Computed values

## hexagonal Tl3Ge (P63/mmc)
r²SCAN results
remark: doubtful: it includes the strain energy of another functional's geometry
E_f: 0.26 eV per atom

## FeRu (P4/mmm)
r²SCAN+rVV10 results
remark: doubtful
DOS near E_F (about ±0.2 eV): 1.294 states/eV per atom
mean carrier speed at the Fermi energy: 4.560 10⁵ m/s

## orthorhombic CoMo3 (Immm)
SevenNet-l3i5 (machine-learned potential) results
remark: not the ground state
bulk modulus B: 241 GPa

## tetragonal Pt2LiIn (P4/mmm)
GGA-PBEsol results
bulk modulus B: 153 GPa

## tetragonal NaLaSn2O6 (I-42m)
MACE-MPA-0 (machine-learned potential) results
lowest zone-centre optic mode frequency (negative when imaginary): -138.4 cm⁻¹

## rhombohedral MgGeN2 (R3m), under biaxial strain of +0.8% in the (0001) plane
GGA-PBEsol results
remark: without LO-TO splitting
ω_max(Γ): 812 cm⁻¹

## PtNF (P3m1), at 2 GPa
PW91 results
computed smallest direct gap: 1.465 eV

## tetragonal In2AlAs3 (I-4m2), -2% strain applied along the [110] axis
r²SCAN results
V/N: 26.3 Å³ per atom

## willemite-II Si3N4
revPBE+D3(BJ) results
relative permittivity ε_r (electronic contribution, averaged over directions): 4.649
measured: Si3N4 (amorphous): electronic permittivity 3.8

## ZrSnSSe3 (P3m1), +2.4% biaxial strain in the (0001) plane
HSE06@PBE results
computed smallest direct gap: 1.867 eV

## rhombohedral FePd (R-3m)
MACE-MPA-0 (machine-learned potential) results
V/N: 14.1 Å³ per atom

## hexagonal In2GaAlO6 (P-6m2), under biaxial strain of +2% in the (0001) plane
GGA-PBE results
V/N: 11.9 Å³ per atom

## orthorhombic Ti2N2O (Cmc21), [001] axis strained by -3%, remaining dimensions unchanged
GGA-PBE results
avg. NN distance r_NN: 1.852 Å
shortest N–X distance (X in the first shell): 1.899 Å
longest N–neighbour distance in the first coordination sphere: 1.917 Å

## orthorhombic Ga2AlAs3 (Imm2), under biaxial strain of +0.75% in the (001) plane
PET-OMAD-S (machine-learned potential) results
V/N: 23.0 Å³ per atom

## tetragonal PbSn4S5 (I4/mmm)
PET-OMat-S (machine-learned potential) results
lowest zone-centre optic mode frequency (negative when imaginary): -56.83 cm⁻¹

## C11b Cr2Al (I4/mmm), +1% strain applied along the [110] axis
LDA (VWN) results
DOS near E_F (about ±0.2 eV): 0.887 states/eV per atom
mean carrier speed at the Fermi energy: 2.609 10⁵ m/s

## tetragonal W3MoO12 (I4mm), at p = 2 GPa
GGA-PBEsol results
V/N: 13.8 Å³ per atom

## orthorhombic GeSi2O6 (C222), +3% strain applied along the [001] axis
LDA results
longest O–neighbour distance in the first coordination sphere: 1.723 Å
strain averaged over the two transverse directions: -1.326 %

## monoclinic TiIr3O8 (C2/m), at p = 10 GPa
PBEsol+U results
DOS near E_F (about ±0.4 eV): 0.408 states/eV per atom

## trigonal VGe2Sb (P3m1)
LDA results
remark: doubtful: it includes the strain energy of another functional's geometry
E_f: 0.30 eV per atom

## orthorhombic SnWO5 (Pmn21), -1.5% strain applied along the [100] axis
GGA-PBE results
longest Sn–neighbour distance in the first coordination sphere: 2.132 Å
strain averaged over the two transverse directions: 0.511 %

## cubic spinel Ge3N4
SevenNet-l3i5+D3(BJ) (machine-learned potential) results
V/N: 10.1 Å³ per atom

## cotunnite (PbCl2) (Pnma)
GGA-PBE results
m_e*: 1.09 m0

## tetragonal CdSnO2 (P4/nmm), at p = 2 GPa
HSEsol results
computed smallest direct gap: 1.883 eV

## monoclinic GeHf2O6 (C2)
mBJ results
remark: doubtful
reciprocal of the direction-averaged inverse hole effective mass: 4.517 m0

## monoclinic GaAlO3 (Cm), under biaxial strain of -2% in the (010) plane
GGA-PBE results
longest O–neighbour distance in the first coordination sphere: 2.104 Å
perpendicular strain ε_⊥ along the (010) normal: 1.138 %

## monoclinic WMo2Pt6 (C2/m), -0.8% strain applied along the [001] axis
PET-OMat-S (machine-learned potential) results
V/N: 15.3 Å³ per atom

## monoclinic Mn2AlSb (P21)
MACE-MPA-0 (machine-learned potential) results
bulk modulus B: 85 GPa

## monoclinic FeTi2Te3Se (Cm)
PET-OMat-S (machine-learned potential) results
V/N: 22.4 Å³ per atom

## monoclinic BiSe2 (C2/m)
SCAN results
remark: doubtful: it includes the strain energy of another functional's geometry
E_f: -0.21 eV per atom

## orthorhombic IrHf2NbO8 (Cmm2), +1.2% strain applied along the [100] axis
LDA results
unit-cell edge length a: 6.760 Å
cell parameter along the b axis: 6.729 Å
c-axis lattice parameter: 6.163 Å
volumetric mass density: 9.124 g/cc
avg. NN distance r_NN: 1.996 Å
shortest Hf–X distance (X in the first shell): 2.022 Å

## trigonal Mo2SSe2Te (P3m1)
PBE0@PBE results
computed VBM–CBM gap: 1.77 eV